With DFT (LDA), we obtain for Sc2PdAg in Fm-3m a DOS within ~0.2 eV of E$_F$ of 0.801 states/eV per atom and an average band velocity magnitude at E$_F$ of 4.666 10⁵ m/s.
With DFT-PBEsol, we obtain for ordered Ta$_{0.5}$Nb$_{0.5}$SiAs in P4mm, no. 99 a DOS within ~0.2 eV of E$_F$ of 0.219 states/eV per atom, a modulus of rigidity (Hill average) of 104.3 GPa, an E$_{VRH}$ of 259.8 GPa, an elastic modulus C$_{11}$ of 299.3 GPa, an elastic modulus C$_{12}$ of 112.6 GPa and an elastic modulus C$_{13}$ of 90.49 GPa.
With DFT-HSE06, we obtain for AgCuZrMg in F$\bar{4}$3m, no. 216 a DOS within ~0.2 eV of E$_F$ of 0.378 states/eV per atom, an average band velocity magnitude at E$_F$ of 5.406 10⁵ m/s, a modulus of rigidity (Hill average) of 42.47 GPa, an E$_{VRH}$ of 111.3 GPa, an elastic modulus C$_{11}$ of 133.2 GPa and an elastic modulus C$_{12}$ of 80.47 GPa.
With N12, we obtain for Au$_3$Pt in C2/m, no. 12 a DOS within ~0.2 eV of E$_F$ of 0.386 states/eV per atom and an average band velocity magnitude at E$_F$ of 7.922 10⁵ m/s.
With DFT-HSE06, we obtain for CoNiCuAl3 in P3m1 (+1.6% biaxial strain in the (11-20) plane) a DOS within ~0.2 eV of E$_F$ of 0.267 states/eV per atom.
With rVV10, we obtain for CuCo$_2$VTa$_2$ in C2/m, no. 12 a DOS within ~0.2 eV of E$_F$ of 1.139 states/eV per atom.
With WC, we obtain for AlRb$_2$F$_6$ in P$\bar{3}$m1, no. 164 (lattice parameters set to K$_2$AlF$_6$ values) a DOS within ~0.2 eV of E$_F$ of 1.561 states/eV per atom.
With DFT-PBEsol, we obtain for VPt in P21/m (remark: doubtful: it relaxed to a cell whose proportions differ from the given one's by over 8%) a DOS within ~0.2 eV of E$_F$ of 0.960 states/eV per atom and an average band velocity magnitude at E$_F$ of 3.192 10⁵ m/s.
Calculations on B20 NiSi in P213 (-1.2% uniaxial strain along [001]) with DFT-HSE06 yield a DOS within ~0.2 eV of E$_F$ of 0.225 states/eV per atom, an energy relative to the unstrained structure of 0.129 meV/atom and an axial stress under uniaxial loading (tensile positive) of 0.416 GPa.
With DFT (LDA), we obtain for TiSn$_2$Se$_6$ in C2/m, no. 12 a DOS within ~0.2 eV of E$_F$ of 0.392 states/eV per atom.
Calculations on VTl$_2$F$_6$ in Fm$\bar{3}$m, no. 225 (uniaxial strain ε = -0.8% along [111]) with SCAN+rVV10 (remark: doubtful: the average over energy may be far from the value at the Fermi level itself, and can even change the other way) yield a DOS within ~0.2 eV of E$_F$ of 0.872 states/eV per atom.
Calculations on AgSrSi$_3$ in I4mm, no. 107 (ε$_{biax}$ = +2.4% in the (110) plane, all other strains zero) with r2SCAN-L yield a DOS within ~0.2 eV of E$_F$ of 0.249 states/eV per atom, an energy relative to the unstrained structure of 10.55 meV/atom and an average in-plane normal stress (+ tensile, − compressive) of 3.428 GPa.
Measurements on unstrained AlMn (τ, P4/mmm) find an ordered moment of 1.94 μB (for Mn). Calculations on tau-AlMn in P4/mmm, no. 123 ((110)-plane biaxial strain: -2.4%) with r2SCAN+SOC yield a DOS within ~0.2 eV of E$_F$ of 0.494 states/eV per atom, a largest local magnetic moment (spin contribution) of 2.749 μ_B and a magnitude of the largest atomic orbital magnetic moment of 0.014 μ_B.
Calculations on TiNbC in Pmmn, no. 59 with DFT-r2SCAN yield a DOS within ~0.2 eV of E$_F$ of 0.575 states/eV per atom, an unscreened plasma energy averaged over polarisation directions of 4.250 eV and a bulk resistivity × MFP, directional mean of 11.28 10⁻¹⁶ Ω m².
With PBEsol+SOC, we obtain for RuV$_2$ in P$\bar{3}$m1, no. 164 a DOS within ~0.2 eV of E$_F$ of 0.592 states/eV per atom.
Calculations on AgGeBi in P3m1, no. 156 with DFT (LDA) yield a DOS within ~0.2 eV of E$_F$ of 0.422 states/eV per atom and an average band velocity magnitude at E$_F$ of 8.484 10⁵ m/s.
With DFT-PBEsol, we obtain for PbPtSbO$_6$ in P312, no. 149 a DOS within ~0.2 eV of E$_F$ of 0.338 states/eV per atom, a modulus of rigidity (Hill average) of 49.85 GPa, an E$_{VRH}$ of 127.2 GPa, an elastic modulus C$_{11}$ of 226.6 GPa, an elastic modulus C$_{12}$ of 108.3 GPa and an elastic modulus C$_{13}$ of 58.26 GPa.
With AM05, we obtain for SnPtGe in F-43m (on the lattice of SnCoGe) a DOS within ~0.2 eV of E$_F$ of 0.370 states/eV per atom and an average band velocity magnitude at E$_F$ of 6.908 10⁵ m/s.
Calculations on ZnTi$_3$B$_4$ in Pmmm, no. 47 with DFT-r2SCAN yield a DOS within ~0.2 eV of E$_F$ of 0.183 states/eV per atom.
With DFT (LDA), we obtain for NbTaMo4 in Cmmm a DOS within ~0.2 eV of E$_F$ of 0.452 states/eV per atom.
With optB88-vdW, we obtain for PtTe$_5$ in Cmmm, no. 65 (at a pressure of 3 GPa) a DOS within ~0.2 eV of E$_F$ of 0.366 states/eV per atom.
With DFT-r2SCAN, we obtain for Ba2SbBr in P4/mmm (on the lattice of Sr2SbBr) a DOS within ~0.2 eV of E$_F$ of 0.103 states/eV per atom.
With rVV10, we obtain for ordered TiSSe$_{0.5}$Te$_{0.5}$ in P3m1, no. 156 a DOS within ~0.2 eV of E$_F$ of 0.445 states/eV per atom, a modulus of rigidity (Hill average) of 22.76 GPa, an E$_{VRH}$ of 57.13 GPa, an elastic modulus C$_{11}$ of 107.3 GPa, an elastic modulus C$_{12}$ of 29.22 GPa and an elastic modulus C$_{13}$ of 14.80 GPa.
With DFT-PBEsol, we obtain for ordered Ge$_{0.25}$Si$_{0.75}$ in R$\bar{3}$, no. 148 ((0001)-plane biaxial strain: -0.5%) a DOS within ~0.2 eV of E$_F$ of 0.139 states/eV per atom, an energy relative to the unstrained structure of 0.514 meV/atom and an average in-plane normal stress (+ tensile, − compressive) of -0.898 GPa.
Calculations on Cu3Au-type Ni$_3$Pt ((110)-plane biaxial strain: -2%) with AM05 yield a DOS within ~0.2 eV of E$_F$ of 1.697 states/eV per atom, an average band velocity magnitude at E$_F$ of 2.456 10⁵ m/s, a spin polarization near the Fermi level of -58.86 % and a largest local magnetic moment (spin contribution) of 0.635 μ_B.
With r2SCAN+D3(BJ), we obtain for WTaS$_2$Se$_2$ in P3m1, no. 156 ((0001)-plane biaxial strain: +1%) a DOS within ~0.2 eV of E$_F$ of 0.423 states/eV per atom, an energy relative to the unstrained structure of 3.149 meV/atom and an average in-plane normal stress (+ tensile, − compressive) of 2.509 GPa.
Calculations on In$_2$Ga$_3$As$_3$Bi$_2$ in R3m, no. 160 with DFT-HSE06 yield a DOS within ~0.2 eV of E$_F$ of 0.081 states/eV per atom.
Calculations on V$_3$Ti$_2$C$_4$ in C2/m, no. 12 with HISS yield a DOS within ~0.2 eV of E$_F$ of 0.284 states/eV per atom.
With DFT-PBEsol, we obtain for Mo$_3$GeSi$_2$ in P4/mmm, no. 123 a DOS within ~0.2 eV of E$_F$ of 1.052 states/eV per atom, an unscreened plasma energy averaged over polarisation directions of 6.875 eV, an ab-plane unscreened plasma frequency of 7.110 eV, an intraband plasma frequency ω$_p$ (E ∥ c) of 6.378 eV, a bulk resistivity × MFP, directional mean of 5.399 10⁻¹⁶ Ω m² and a basal-plane resistivity scaling figure of merit (ρ$_{0λ}$) of 4.975 10⁻¹⁶ Ω m².
With DFT-PBEsol, we obtain for ZrPtGa in P63/mmc (+0.75% uniaxial strain along [11-20]) a DOS within ~0.2 eV of E$_F$ of 0.530 states/eV per atom, an energy relative to the unstrained structure of 0.774 meV/atom and an axial stress under uniaxial loading (tensile positive) of 1.617 GPa.
Calculations on TiCaSb$_2$ in R3m, no. 160 with LAK yield a DOS within ~0.2 eV of E$_F$ of 0.364 states/eV per atom and an average band velocity magnitude at E$_F$ of 4.208 10⁵ m/s.
With DFT (LDA), we obtain for PtIrScAl in F$\bar{4}$3m, no. 216 (lattice parameters set to MgScIrPt values) a DOS within ~0.2 eV of E$_F$ of 0.584 states/eV per atom and an average band velocity magnitude at E$_F$ of 5.172 10⁵ m/s.